According to ωB97X-D3(BJ), the gas-phase reaction Hf(CH3O)(MeCp)2(CH3) + HOSiH2OSiH2OH → Hf(OSiH2OSiH2OH)(CH3O)(MeCp)(CH3) + MeCpH (path: direct proton transfer from the second OH; second reactant: a molecular model of a pair of neighbouring silanols; surface modeled: silica; MeCpH: 1-methylcyclopentadiene) has a TS entropy at 298 K and 1 bar relative to separated reactants (singlet pathway, step 2 of 2) of -204.7 J/(mol K) and a ΔZPE‡ relative to separated reactants (singlet path, step 2 of 2) of -6.5 kJ/mol.
At the r2SCAN+rVV10 level, SiH3(NMe2) adsorbed on bare amorphous HfO2 (adsorbed as the whole molecule, 0.84 per square nanometre) (remark: one small patch, and a learned potential made the glass) shows a minimum N-Hf distance between adsorbate N and surface Hf of 2.30 Å, a minimum H-Hf distance between adsorbate H and surface Hf of 2.01 Å, a minimum Si-O distance between adsorbate Si and surface O of 1.66 Å, a maximum change in Si–N bond length upon adsorption of 0.276 Å, a maximum change in Si–H bond length upon adsorption of 0.266 Å and a maximum change in C–N bond length upon adsorption of 0.043 Å.
At the r2SCAN on r2SCAN+rVV10 geometries level, a C atom (in C5HF6O2; bonded to O and 2 C; one of 2 alike) of reacted hexafluoroacetylacetone (enol) (split into C5HF6O2 (on Y) and H (on O)) on bixbyite Y₂O₃(111) fluorinated to 3.1 bridge-bonded F atoms nm⁻² (coverage 0.52 × 10¹⁴ cm⁻²) (remark: other products may be lower; less sure, as electrons probably drifted into a level that the hole pulls down) shows a Bader charge of C with the core hole (hole charge included) of -0.31 e and a change in adsorbate Bader electron population from the ground state to the core-hole state (overestimates electron transfer) of 0.33.
At the DFT-r2SCAN level, substitutional O on the As site at the As-core vacancy-type Frank partial in gallium monoarsenide (GaAs) (F4̄3m, No. 216) (b = 1/3⟨111⟩, ξ = ⟨110⟩, SF plane (111), best core geometry from the search, supercell length 16.0 Å per defect along the line) (remark: this method missed its lab check in Si; the clean core has a lower form, which was corrected for; includes the potential of a charged line, which depends on the cell) shows a segregation energy to the dislocation with E_F at VBM + 0.09 eV, sign chosen so that positive means attraction of 1.98 eV and a segregation energy to the dislocation with E_F at VBM + 0.85 eV, sign chosen so that positive means attraction of 1.95 eV.
At the r2SCAN+rVV10 level, the band of the torsion of CH3 bonded to Si (mixed with the torsion of CH3 bonded to N; one mode per cell) at the reacting site after the step SiMe3* → SiMe2* + Me* (earlier: SiMe3(NMe2) dissociates at its bond to NMe2) on bare Ru(0001) (1.0 nm² cell) (remark: the product may have lower forms) shows a proportion of the band due to the named motion of 74 %.
According to DFT-r2SCAN, an In atom (bonded to 5 O; 3.67 Å from the defect) at an O vacancy (charge +2; the missing O was bonded to 3 In; nearest metals In at 2.5 Å, In at 2.6 Å, In at 2.6 Å, In at 3.4 Å and In at 3.4 Å) in In-Zn-O in the amorphous phase (In:Zn at. ratio 5:1) (remark: not checked against measurements; a learned potential made the glass; without the cell's charged background, about 0.2 eV higher per unit of positive charge; with the core hole its sign may differ) has an In 1s XPS binding energy shift (initial-state approximation) referenced to the mean of all In sites in the defect-free film of -0.06 eV and a ΔE_B(In 1s, initial state) with respect to the same site in the defect-free cell of 0.27 eV.
According to HSE06 on r2SCAN geometries, an Ir atom inserted into amorphous ZrO₂ (q = +3, midgap Fermi level, mean over the most stable site in each supercell) (remark: not checked against measurements; a learned potential made the glass) has an E_sol (ref. free Ir atom) of -4.78 eV.
According to HISS + transition-state theory with a kT/h prefactor, an O vacancy near the interface of amorphous HfO2 on amorphous SiO2 (2.9 Å into the amorphous HfO2 from interface 2, total charge +1, reaction: H in the O vacancy → the vacancy + H on a nearby anion) (remark: one path at one site in one model; not checked against measurements) has a log10 of the forward rate constant (s⁻¹) from the ZPE-corrected barrier at 125 °C of -31.6 and a log10 of the forward rate constant (s⁻¹) from the ZPE-corrected barrier at 400 °C of -13.2.
At the rev-vdW-DF2 level, an ordered monolayer of the carboxylic acid C13H26O2 (R-COOH → RCOO* + ½ H2, R = dodecyl) on bare Re(0001) (5.08 molecules per nm², 1 per cell) (remark: this kind of calculation missed its lab check) shows a monolayer thickness (top atom of the uncoated surface to top atom of the molecules, excluding H) of 15.8 Å.
According to ωB97M-V//ωB97X-D3(BJ), the gas-phase ligand exchange MoO2(acac)2 + Al(CH3)3 → MoO2(acac)(CH3) + Al(acac)(CH3)2 (acac: acetylacetonate) has an Eckart tunneling correction factor for the highest transition state at 100 °C of 1, an Eckart tunneling correction factor for the highest transition state at 200 °C of 1, an Eckart tunneling correction factor for the highest transition state at 300 °C of 1 and an Eckart tunneling correction factor for the highest transition state at 400 °C of 1.
At the ωB97X-D3(BJ) level, the gas-phase oxidative-addition TS for IrCl(CO)₃ + CH₄ → IrH(CH₃)Cl(CO)₃ (via the spin-singlet route) shows a r(C–H) for the bond being broken of 1.48 Å, a C-H Mayer bond order (breaking bond) of 0.45, an Ir-C distance (forming bond) of 2.27 Å, a Mayer bond index for the forming Ir-C bond of 0.50, an Ir-H distance (forming bond) of 1.64 Å and a Mayer bond index for the forming Ir-H bond of 0.51.
At the DFT-PBEsol level, O-deficient, Tb-doped monoclinic ZrO₂ (P21/c), 12.5% of cation sites holding Tb and 3.12% of O sites empty for charge neutrality (zero stress, one Zr₂₈Tb₄O₆₂ special quasirandom structure (SQS)) shows an average clamped static dielectric constant of 20.4, a smallest principal static relative permittivity, strain-clamped of 17.5, an intermediate principal value of the clamped static dielectric tensor of 20.9 and a largest principal low-frequency dielectric constant, clamped (fixed strain) of 22.8.
At the rev-vdW-DF2 level, an ordered monolayer of C6H6O (R-OH → RO* + H*, R = phenyl, H* on a surface anion) on pristine AlN(101̄0) (4.32 molecules/nm², 2 per cell) (remark: this kind of calculation missed its lab check; such changes were mostly too negative) shows a work function shift relative to the uncoated surface, from the vacuum potential step in the absence of band bending of -0.42 eV.
At the PBEsol on r2SCAN geometries level, Sc diffusing by the vacancy mechanism in zirconium boride (ZrB₂) (P6/mmm, No. 191) (occupying the Zr lattice site, associated with a missing Zr atom) (remark: not checked against measurements; activation energies built on it missed their lab check) shows an activation energy for migration within the (001) plane of 6.01 eV, an upper bound on the migration barrier for three-dimensional diffusion of 8.53 eV and a peak energy of the highest impurity–vacancy exchange step, measured from the most strongly bound impurity–vacancy pair of 4.90 eV.
According to r2SCAN+rVV10, the band of the Si-Cl stretch of Cl bonded to Si (mixed with the Si-Si stretch of Si bonded to three Cl and Si; the higher in wavenumber of 2 such; one mode per cell) at the reacting site after the step O-Si(SiCl3)Cl2* + H2O → O-Si(SiCl3)Cl(OH)* + HCl (earlier: Si2Cl6 binds at O-H and loses Cl as HCl; SiCl3 = trichlorosilyl) on amorphous InGaZnO₄ with 6.9 OH/nm² (simulation cell of 1.2 nm²) (remark: such values missed their lab check in r2SCAN+rVV10; one small patch, and a learned potential made the glass; the product may have lower forms) has a harmonic frequency ω of 607 cm-1 and a harmonic frequency ω of the deuterated analog (D for H) of 603 cm-1.
According to RPBE on rescaled rev-vdW-DF2 geometries, scandium incorporated at one Si lattice site 4.1 Å beneath the NbSi₂(101̄2) surface (Si-terminated) (remark: the same calculation in rev-vdW-DF2 missed its lab check on pure metals) has a reaction energy ΔE for host + Sc(s) → Sc-substituted host + Si(s) of 1.36 eV.